Calculated properties

harmonic transition-state theory on r²SCAN+rVV10//rev-vdW-DF2 run on reaction SiH3N(CH3)2* → N(CH3)2* + SiH3* on Si-terminated C54-TiSi2(111) precovered with 3.7 N(CH3)2 per nm², supercell area of 1.36 nm² (remark: the same calculation in rev-vdW-DF2 missed its lab check on clean surfaces' barriers; the layer rearranges into a higher form than its reference, and a lower one may exist; the barrier may be far too high, as the top wasn't joined to the reactant; no saddle, as the path falls straight to the products; may be too fast, as any rise to the separated fragments isn't counted) finished: log10 of the unblocked reaction probability per gas-surface encounter at 300 °C (no blocking by the layer) = -13.1
HISS run on Al on Si's site near the interface of SiO2 on the polar faces of Al0.25Ga0.75N, 1.3 Å into the amorphous SiO2 from interface 2, the N face, (000-1), of Al0.25Ga0.75N against SiO2, at a site bonded to 1 N + 3 O (remark: one site in one model; the same calculation in HSE06 missed its lab check) finished: Fermi level position above the Al0.25Ga0.75N VBM where the stable charge state changes between 0 and -1 = 1.01 eV